First-principles data

Formula	Space group	System	Functional	Remark	Result
lutetium oxybromide	Pmmn	-	r2SCAN+D3(BJ)	-	volumetric mass density 6.656 g/cm3; nearest-neighbor distance averaged over all atoms 2.372 angstrom; unit cell dimension a 3.723 angstrom; lattice parameter b 4.084 angstrom; length of lattice vector c 8.888 angstrom; ⟨dNN⟩ (Lu site, 4-fold coordination) 2.212 angstrom
C5 Si2 Ta2 Ti1	P3m1	P3m1 ordering, 10% unlike pairs	DFT-HSE06	-	calculated bandgap energy 0.00 eV
Co8 Ti1	I4/mmm	-	PET-OMat-S (machine-learned potential)	-	V/N 11.3 Å³/atom
Al1 Co2 Sn1	Cmcm	-	DFT-r2SCAN	-	D(E) averaged from about 0.4 eV below to about 0.4 eV above EF 0.299 states/eV per atom; electron spin polarization in an energy window around EF 21.49 %; max. atomic spin moment ms 0.821 μ_B
IrPdSi2	Pmc21	-	DFT-r2SCAN	-	volumetric mass density 10.13 g/cm3; nearest-neighbor distance averaged over all atoms 2.414 angstrom; unit cell dimension a 3.479 angstrom; lattice parameter b 6.112 angstrom; length of lattice vector c 5.473 angstrom; ⟨dNN⟩ (Ir site, 10-fold coordination) 2.635 angstrom
C5 Fe1 Se5	C2/c	+1% biaxial strain parallel to (100)	DFT-r2SCAN	-	reciprocal of the direction-averaged inverse hole effective mass 1.194 m₀
Co1 Ni3 Pt4	I4/mmm	-	DFT-PBEsol	-	ΔHf -0.08 eV atom⁻¹
Y2NiZn	P21/m	-	mBEEF	-	D(E) averaged from about 0.2 eV below to about 0.2 eV above EF 0.853 states/eV per atom
CH3Cl	P2_1/c	at p = 2 GPa	rev-vdW-DF2	without LO-TO splitting	ω_max(Γ) 3130 1/cm
In4 P4 Se1 Zn1	R3m	+0.8% biaxial strain parallel to (0001)	DFT-HSE06	-	unit cell dimension a 4.187 angstrom; length of lattice vector c 50.49 angstrom; volumetric mass density 4.729 g/cm3; nearest-neighbor distance averaged over all atoms 2.510 angstrom; distance from zinc to the closest atom in its first coordination shell 2.336 angstrom; d_max from Zn to its first coordination shell 2.567 angstrom
Co3 Pb1 Zn2	P-3m1	-	r2SCAN+rVV10	-	D(E) averaged from about 0.2 eV below to about 0.2 eV above EF 0.449 states/eV per atom
Pd1 Pt4	C2/m	under uniaxial strain of -0.5% in the [010] direction	DFT-r2SCAN	-	unit cell dimension a 9.260 angstrom; lattice parameter b 2.766 angstrom; length of lattice vector c 6.829 angstrom; volumetric mass density 19.34 g/cm3; nearest-neighbor distance averaged over all atoms 2.761 angstrom; distance from palladium to the closest atom in its first coordination shell 2.766 angstrom
Pt1 Sn1 Te6 Zr1	Cm	-	DFT-PBEsol	-	D(E) averaged from about 0.2 eV below to about 0.2 eV above EF 0.329 states/eV per atom
Fe1 Ni4 Pt4 Ru1	P4mm	-	PET-OMat-S (machine-learned potential)	-	elastic tensor component C44 115.7 GPa; Poisson's ratio from the Hill-averaged bulk and shear moduli 0.322; polycrystalline longitudinal sound velocity 4.749 km/s; polycrystalline shear wave velocity 2.435 km/s; elastic Debye temperature θD 343.4 K
sulfur dioxide	Aea2	at p = 0.5 GPa	PBEsol+D3	-	effective mass of electrons 1.67 m₀
Fe8 Mn1 Pd4 Ru3	P4mm	-	MACE-MPA-0 (machine-learned potential)	-	ΔHf 0.07 eV atom⁻¹
C3 P2 V5	R-3m	-	PET-OMAD-S (machine-learned potential)	-	V/N 10.4 Å³/atom
MgHfNbC	P2/m	-	DFT-r2SCAN	-	ΔHf -0.45 eV atom⁻¹
C23H25NO4	P-1	at p = 1 GPa	HSE06+D3	-	d_max from N to its first coordination shell 1.026 angstrom; volume change -7.031 %
Au1 Co1 Cu4 Sn6	P-3m1	at p = 10 GPa	DFT-PBEsol	-	D(E) averaged from about 0.4 eV below to about 0.4 eV above EF 0.376 states/eV per atom
Fe5 Ge1 Ni6	Immm	-	PET-OMat-S (machine-learned potential)	without LO-TO splitting	ω_max(Γ) 279 1/cm
Ge5 N8 Sn1	F-43m	-	DFT-PBEsol	-	ΔHf -0.05 eV atom⁻¹
O5 Ta1 W1	C2/c	with the lattice vectors of VWO5	DFT-PBEsol	-	nearest-neighbor distance averaged over all atoms 1.849 angstrom; ⟨dNN⟩ (Ta site, 4-fold coordination) 1.840 angstrom
Al5 As5 B2 P2	R3m	-	DFT-r2SCAN	-	reciprocal of the direction-averaged inverse hole effective mass 0.319 m₀
Bi3 In1 S1 Te5	Cm	-	rVV10	-	bulk modulus 26 GPa
Be1 Cd4 S5	I-4	+0.75% biaxial strain parallel to (001)	DFT-r2SCAN	-	calculated smallest direct gap 2.005 eV
Sb3 Sc3 Te1 Y1	Amm2	-	DFT-PBEsol	-	D(E) averaged from about 0.4 eV below to about 0.4 eV above EF 0.346 states/eV per atom
C6H9N3S2	P2_1	+2.4% biaxial strain parallel to (001)	DFT (LDA)	-	calculated bandgap energy 1.95 eV
Ag2ZnSnS4	Aem2	-	DFT-r2SCAN	doubtful: it includes the strain energy of another functional's geometry	ΔHf -0.49 eV atom⁻¹
In1 Pa1 Ru2	Fm-3m	-1.6% biaxial strain parallel to (001)	DFT-PBEsol	-	volumetric mass density 12.70 g/cm3; nearest-neighbor distance averaged over all atoms 2.856 angstrom; distance from protactinium to the closest atom in its first coordination shell 2.856 angstrom; d_max from Pa to its first coordination shell 2.856 angstrom; perpendicular strain ε⊥ along the (001) normal 2.929 %
As1 Bi1 Cs4 O5	Cm	-	DD-RSH-CAM	-	photon energy at which the absorption coefficient reaches 10 μm⁻¹ 5.005 eV; optical reflectivity at a wavelength of 589 nm 7.551 %; n(589 nm) 1.758; k at 589 nm 0.000; n(193 nm) 2.117; k at 193 nm 0.380
TaNb2CN2	P3m1	-	MS2	-	D(E) averaged from about 0.2 eV below to about 0.2 eV above EF 0.405 states/eV per atom